DFT results

formula & symmetry & system & theory & remark & calculated E_gap [eV] & measured \\
\hline
Sc2AsSe(11-20) & R-3m, #166 & 3.8 Å thick film & HISS & - & 0.00 & - \\
ZrNiGe & Pnma & (010) surface, 3.9 Å film & HSE & doubtful & 0.32 & - \\
ZrIrSi & - & (100) slab, thickness ≈ 13 Å & r²SCAN & - & 0.00 & - \\
VS & Pnma & (010) surface, 6.3 Å film & HSE & - & 0.00 & - \\
Sr2Ca4La & P3m1 & (11-20) surface, 9.7 Å film & WC & - & 0.00 & - \\
TiAg4(100) & I4/m, #87 & 6.4 Å thick film & HSEsol & - & 0.00 & - \\
MgYTl & - & (10-10) slab, thickness ≈ 13 Å & GGA-PBEsol & - & 0.00 & - \\
Cr2GaC & R-3m, #166 & - & HSE12 & - & 0.00 & Cr2GaC (Cr2AlC type, P63/mmc): band gap = 0 eV (a metal, no gap) \\
BaW3Se3 & P6_3/m, #176 & - & vdW-DF-cx & - & 0.00 & - \\
AlSiS3 & P-31m, #162 & - & HLE17 & - & 3.07 & - \\
YRh2PdGa4(11-20) & R-3m, #166 & 4.2 Å thick film & HSE & - & 0.00 & - \\
HfMn2O3 & P-62c, #190 & - & HSE & - & 0.00 & - \\